DFT results

SrMnSi (P4/nmm, no. 129), (100) slab, slab thickness = 5.9 Å / DFT-HSE06 (remark: doubtful) / work function 2.84 eV